* cubic nickel oxide Ni$_7$O$_8$ (Fm-3m, no. 225): r2SCAN+U+rVV10 largest atomic moment 1.66 μB, magnetisation 0.00 T, lead of parallel spins over the best other order -110 meV per magnetic atom